Computed values

TiBr3* decomposition to TiBr2* + Br* on the Si termination of C49-TiSi2(021) in the a < c < b cell setting by harmonic transition-state theory on r2SCAN+rVV10//rev-vdW-DF2 (remark: the same calculation in rev-vdW-DF2 missed its lab check on barriers) -> log10 of the backward rate constant in s⁻¹ (300 °C, per site at unit coverages) 5.2
reaction HF* → F* + H* on N-terminated ε-TaN(10-11) by harmonic transition-state theory on RPBE//rev-vdW-DF2 (remark: no saddle, as the path falls straight to the products; a reactant or product has no intact minimum) -> log10 of the backward rate constant in s⁻¹ (300 °C, per site at unit coverages) -9.8
NH3* → NH2* + H* on Ir(111) already carrying 7.8 × 10¹⁴ NH/cm², 1.03 nm² surface supercell by harmonic transition-state theory on RPBE//rev-vdW-DF2 -> log10 of the backward rate constant in s⁻¹ (300 °C, per site at unit coverages) 5.9, log10 of the reaction probability per collision from the gas (300 °C, if the layer doesn't block it) -14.8
O-assisted acetylacetonate decomposition (acac* + O* → CH3C(O)CHC(CH2)O* + OH*) on Cu(111), acac: acetylacetonate by harmonic transition-state theory on r2SCAN+rVV10//rev-vdW-DF2 (remark: the same calculation in rev-vdW-DF2 missed its lab check on barriers) -> log10 of the backward rate constant in s⁻¹ (300 °C, per site at unit coverages) 6.8
reaction SiH4* → SiH3* + H* on Ni/Si-terminated NiSi(111) precovered with 1.3 (Cp) per nm², 1.54 nm² surface supercell by harmonic transition-state theory on r2SCAN+rVV10//rev-vdW-DF2 (remark: the same calculation in rev-vdW-DF2 missed its lab check on clean surfaces' barriers; the barrier may be too low, as DFT didn't follow the whole path) -> log10 of the backward rate constant in s⁻¹ (300 °C, per site at unit coverages) -0.1, log10 of the reaction probability per collision from the gas (300 °C, if the layer doesn't block it) -0.4
elementary step Mo(NH3)(CO)3* → Mo(NH3)(CO)2* + CO* on the Mo/N termination of β-Mo2N(001) by harmonic transition-state theory on RPBE//rev-vdW-DF2 (remark: the surface itself rearranges; only an estimate, as no saddle converged) -> log10 of the backward rate constant in s⁻¹ (300 °C, per site at unit coverages) 5.5
reaction Ti(N(CH3)2)3(Cp)* → Ti(CH3NCH2)(N(CH3)2)2(Cp)* + H* on Al-terminated γ-TiAl(110) by harmonic transition-state theory on RPBE//rev-vdW-DF2 -> log10 of the backward rate constant in s⁻¹ (300 °C, per site at unit coverages) 4.1, log10 of the reaction probability per collision from the gas (300 °C) -25.0
elementary step Ta(CH3)3Cl2* + Al(CH3)2Cl* → Ta(CH3)3Cl* + Al(CH3)2Cl2* on Al-terminated Al3Ta(110) by harmonic transition-state theory on optB88-vdW//rev-vdW-DF2 (remark: the same calculation in rev-vdW-DF2 missed its lab check on barriers; only an estimate, as no saddle converged; further bonds break past the saddle) -> log10 of the backward rate constant in s⁻¹ (300 °C, per site at unit coverages) -7.3
loss of one I atom from adsorbed SiF3I to the surface, forming SiF3* and I*, on Si-terminated TaSi2(10-12) by harmonic transition-state theory on RPBE//rev-vdW-DF2 (remark: the surface itself rearranges) -> log10 of the backward rate constant in s⁻¹ (300 °C, per site at unit coverages) 1.1
the reaction BHF2* → BF2* + H* on Rh(111) by harmonic transition-state theory on r2SCAN+rVV10//rev-vdW-DF2 (remark: the same calculation in rev-vdW-DF2 missed its lab check on barriers; no saddle, as the path falls straight to the products; the slab's lower magnetic state isn't used; a reactant or product has no intact minimum) -> log10 of the backward rate constant in s⁻¹ (300 °C, per site at unit coverages) 3.8
surface reaction Al(CH3)3I_ads → Al(CH3)3_ads + I_ads on Al3Sc(111), Al/Sc termination by harmonic transition-state theory on optB88-vdW//rev-vdW-DF2 (remark: the same calculation in rev-vdW-DF2 missed its lab check on barriers) -> log10 of the backward rate constant in s⁻¹ (300 °C, per site at unit coverages) 8.9
the reaction (CH3)3CNH2* + O* → (CH3)3CNH* + OH* on Mo(110) by harmonic transition-state theory on RPBE//rev-vdW-DF2 -> log10 of the backward rate constant in s⁻¹ (300 °C, per site at unit coverages) 9.0
cyclo[CH(SiI2)CHCHCHCH]* → cyclo[CH(SiI)CHCHCHCH]* + I* on Co/Si-terminated CoSi(100) by harmonic transition-state theory on rev-vdW-DF2 (remark: this method missed its lab check on barriers) -> log10 of the backward rate constant in s⁻¹ (300 °C, per site at unit coverages) 8.5
OOH* → OH* + O* on Ru(0001) by harmonic transition-state theory on optB88-vdW//rev-vdW-DF2 (remark: the same calculation in rev-vdW-DF2 missed its lab check on barriers; the path may not begin at the reactant's pose; no saddle was found on the path) -> log10 of the backward rate constant in s⁻¹ (300 °C, per site at unit coverages) -17.6
reaction Cu(P(CH3)3)(acac)* → Cu(P(CH3)3)* + acac* on Al-terminated θ-CuAl2(001), acac: acetylacetonate by harmonic transition-state theory on RPBE//rev-vdW-DF2 (remark: the surface itself rearranges; the barrier may be too low, as DFT didn't follow the whole path) -> log10 of the backward rate constant in s⁻¹ (300 °C, per site at unit coverages) 4.0
reaction CpH* → (Cp)* + H* on Al/Ni-terminated NiAl(110) precovered with 6.4 Al(CH3) per nm², 0.94 nm² surface supercell by harmonic transition-state theory on RPBE//rev-vdW-DF2 (remark: the layer rearranges into a higher form than its reference, and a lower one may exist) -> log10 of the backward rate constant in s⁻¹ (300 °C, per site at unit coverages) -13.9, log10 of the reaction probability per collision from the gas (300 °C, if the layer doesn't block it) -40.5
reaction HiPr-amd* → iPr-amd* + H* on Al/Co-terminated CoAl(110), HiPr-amd: N,N'-diisopropylacetamidine, iPr-amd: N,N'-diisopropylacetamidinate by harmonic transition-state theory on optB88-vdW//rev-vdW-DF2 (remark: the same calculation in rev-vdW-DF2 missed its lab check on barriers) -> log10 of the backward rate constant in s⁻¹ (300 °C, per site at unit coverages) 1.4, log10 of the reaction probability per collision from the gas (300 °C) 0.0
reaction Al(C2H5)2(acac)* → Al(C2H5)(acac)* + C2H5* on Al/Rh-terminated RhAl(110), acac: acetylacetonate by harmonic transition-state theory on RPBE//rev-vdW-DF2 (remark: DFT didn't follow the whole path) -> log10 of the backward rate constant in s⁻¹ (300 °C, per site at unit coverages) 2.4, log10 of the reaction probability per collision from the gas (300 °C) -21.4
*Mo(OH)Cl4 → *MoCl4 + *OH on the Si-terminated (112) facet of tetragonal-phase MoSi2 by harmonic transition-state theory on rev-vdW-DF2 (remark: this method missed its lab check on barriers; no saddle was found on the path; further bonds break past the saddle) -> log10 of the backward rate constant in s⁻¹ (300 °C, per site at unit coverages) 9.7
reaction W((CH3)3CN)2* → W(CH3C(CH2)(CH3)N)((CH3)3CN)* + H* on W(110) by harmonic transition-state theory on rev-vdW-DF2 (remark: this method missed its lab check on barriers; a ligand is bound by another atom than usual) -> log10 of the backward rate constant in s⁻¹ (300 °C, per site at unit coverages) 0.7
reaction CH3C* → CH3* + C* on Si-terminated TiSi(210) (axes b < c < a) by harmonic transition-state theory on r2SCAN+rVV10//rev-vdW-DF2 (remark: the same calculation in rev-vdW-DF2 missed its lab check on barriers; the surface itself rearranges) -> log10 of the backward rate constant in s⁻¹ (300 °C, per site at unit coverages) 3.2
reaction Co(acac)3* → Co(acac)2* + acac* on Si-terminated CoSi2(111), acac: acetylacetonate by harmonic transition-state theory on RPBE//rev-vdW-DF2 (remark: DFT didn't follow the whole path) -> log10 of the backward rate constant in s⁻¹ (300 °C, per site at unit coverages) 6.5, log10 of the reaction probability per collision from the gas (300 °C) -21.7
the reaction SiI4* → SiI3* + I* on Si-terminated IrSi(011) (axes b < a < c) by harmonic transition-state theory on optB88-vdW//rev-vdW-DF2 (remark: the same calculation in rev-vdW-DF2 missed its lab check on barriers; it probably has a faster way to split; an earlier saddle may be higher; a reactant or product has no intact minimum) -> log10 of the backward rate constant in s⁻¹ (300 °C, per site at unit coverages) 0.3
decomposition of *N2 to 2 *N over PtSi(011) with Si termination (axis convention b < a < c) by harmonic transition-state theory on optB88-vdW//rev-vdW-DF2 (remark: the same calculation in rev-vdW-DF2 missed its lab check on barriers; the surface itself rearranges; a structure isn't fully relaxed; a lower minimum than the products' lies just after the saddle; a much lower path may exist) -> log10 of the backward rate constant in s⁻¹ (300 °C, per site at unit coverages) -2.4
loss of one I atom from adsorbed SiH2I to the surface, forming SiH2* and I*, on Si-terminated NbSi2(10-12) by harmonic transition-state theory on RPBE//rev-vdW-DF2 (remark: the saddle has no imaginary mode on a rigid slab) -> log10 of the backward rate constant in s⁻¹ (300 °C, per site at unit coverages) 7.8
the reaction Si3H8* → SiH3SiH2SiH2* + H* on Si-terminated Mo3Si(110) by harmonic transition-state theory on r2SCAN+rVV10//rev-vdW-DF2 (remark: the same calculation in rev-vdW-DF2 missed its lab check on barriers; an adsorbate has partly split; it probably has a faster way to split) -> log10 of the backward rate constant in s⁻¹ (300 °C, per site at unit coverages) 10.6
adsorbed H2O + adsorbed Cl → adsorbed HCl + adsorbed OH on Al-terminated RuAl(100) by harmonic transition-state theory on rev-vdW-DF2 (remark: this method missed its lab check on barriers) -> log10 of the backward rate constant in s⁻¹ (300 °C, per site at unit coverages) 12.4
RhSi(011) surface process NH3* + O* → NH2* + OH* (terminating layer Si, MnP-type crystal, axis order b < a < c) by harmonic transition-state theory on r2SCAN+rVV10//rev-vdW-DF2 (remark: the same calculation in rev-vdW-DF2 missed its lab check on barriers) -> log10 of the backward rate constant in s⁻¹ (300 °C, per site at unit coverages) 1.6
reaction Ru(acac)2(CO)2* → Ru(acac)2(CO)* + CO* on Ru/Si-terminated CsCl-type RuSi(110), acac: acetylacetonate by harmonic transition-state theory on RPBE//rev-vdW-DF2 -> log10 of the backward rate constant in s⁻¹ (300 °C, per site at unit coverages) -3.0, log10 of the reaction probability per collision from the gas (300 °C) -26.4
surface reaction AlHF_ads → AlF_ads + H_ads on IrAl(110), Al/Ir termination by harmonic transition-state theory on rev-vdW-DF2 (remark: this method missed its lab check on barriers) -> log10 of the backward rate constant in s⁻¹ (300 °C, per site at unit coverages) 11.0
BN* → B* + N* on Si-terminated tetragonal WSi2(112) by harmonic transition-state theory on RPBE//rev-vdW-DF2 (remark: an adsorbed atom has sunk below the surface; the surface itself rearranges) -> log10 of the backward rate constant in s⁻¹ (300 °C, per site at unit coverages) 1.7